Simulation summary

Compound; Symmetry; Case; Functional; Remark; E_f [eV atom⁻¹]
AlGa2In3P6; P3m1; -; GGA-PBEsol; -; -0.30
Al2Ga2N3P; P3m1; -; LAK; doubtful: it includes the strain energy of another functional's geometry; -0.79
NbHfSrBaO6; F-43m; -; r²SCAN; -; -3.33
Bi3SbSeTe5; Cm; -; GGA-PBEsol; -; -0.21
SnNb2Sr3O9; P-3m1; -; GGA-PBEsol; -; -2.71
NiMn2; P4/nmm; -; GGA-PBEsol; -; 0.00
CrW2HfN2; P4mm; -; SevenNet-0 (machine-learned potential); -; -0.70
Mn2NCl; P3m1; -; GGA-PBE; doubtful; -0.33
CoMnLa2O6; R-3; -; GGA-PBE; -; -2.48
Mn2CaSi2O8; P1; -; PBE+U; -; -2.79
CdV3ScO8; Cmc2_1; -; PBE+U; -; -2.60
Mn5Ba5O14; P-3m1; -; PBE+U; -; -2.48
VTaPbS6; -; sheet; DFT-LDA; -; -0.71
MoZrCrN3; P3m1; -; GGA-PBE; not the ground state; -0.70
MgPbS2; P-6m2; -; r²SCAN+rVV10; -; -0.89
Hf2MnCdO6; Pmc2_1; -; PBE+U; -; -3.06
LaNi2Si2; I4/mmm; -; r²SCAN; -; -0.79
Cu2NbTi; P4mm; -; SevenNet-0 (machine-learned potential); -; -0.07
GaAuNI; R3m; -; PET-OMAD-S (machine-learned potential); -; 0.19
BiP3Se2Te4; Imm2; -; r²SCAN; -; 0.24
TiHf2N3; C2/c; -; PET-OMAD-S (machine-learned potential); -; -1.93
Ti2Si3C5; P3m1; -; MACE-MPA-0 (machine-learned potential); -; -0.17
HfWO4; Pnc2; -; DFT-LDA; doubtful: it includes the strain energy of another functional's geometry; -2.88
Ni2Pt3MnFe2; Pmmm; -; GGA-PBEsol; not the ground state; -0.12
CsCl-type PdMg; -; -; r²SCAN; -; -0.72
Fe4NbY; F-43m; -; PET-OMat-S (machine-learned potential); -; -0.03
Hg3Cd3Se2Te4; P3m1; -; PET-MAD-S 1.6 (machine-learned potential); -; -0.44
In8TeS3Se4; P3m1; -; PBE+D3; doubtful: it includes the strain energy of another functional's geometry; -0.55
CoRu; Pm; -; DFT-LDA; doubtful: it includes the strain energy of another functional's geometry; 0.16
Ba2GaSbO6; P4/mmm; -; optB88-vdW; -; -2.42
BiSc2Ga3N6; P3m1; -; GGA-PBE; doubtful: it includes the strain energy of another functional's geometry; -0.56
NbTaK2Se6; P4/mmm; -; SevenNet-l3i5 (machine-learned potential); -; -0.76